[rev-vdW-DF2] the transition state for diffusion of F into the Al-terminated γ-TiAl(110) surface, indices of the four-atom cell, the most weakly bound atom of an adsorbed layer of 10.2 F atoms/nm² (7 per cell), with the others left on the surface, between its most stable site on the surface and that up to 2.15 Å deep: largest displacement of a host atom (in the cell, from all its F atoms together) = 0.85 Å, strain energy of the host lattice (in the cell, from all its F atoms together) = 3.28 eV
[rev-vdW-DF2] interstitial H in the Ru(101̄0) subsurface, H adlayer at 14.4 at./nm² (10 at./cell), most weakly held atom buried at its energetically preferred site 2.15–4.3 Å down, rest of the layer still on the surface: largest displacement of a host atom (in the cell, from all its H atoms together) = 0.13 Å, strain energy of the host lattice (in the cell, from all its H atoms together) = 0.30 eV
[rev-vdW-DF2] transition state for B diffusion into W(100), 1.2 B atoms per nm², between the lowest-energy site up to 2.15 Å below the surface and the lowest-energy site 2.15–4.3 Å below it: largest displacement of a host atom = 0.42 Å, strain energy of the host lattice = 2.63 eV